Calculated properties

vacuum-separated Hf0.5Zr0.5O2 (110) slab containing 3 cation planes and constructed from the tetragonal structure (space group P42/nmc), Miller indices referred to a 3.6 × 3.6 × 5.2 Å cell, alternating Hf and Zr planes, clean surface by r2SCAN+rVV10 (remark: not checked against measurements; the film left that phase as it relaxed, and what it became depends on the search) => surface excess stress per side of the slab, parallel to the 5.06 Å cell axis (negative if compressive) 0.72 N/m, excess stress per surface transverse to the 5.06 Å cell edge (positive values tensile) 1.60 N/m, absolute in-plane excess shear stress per surface parallel to the 5.06 Å cell edge 0.03 N/m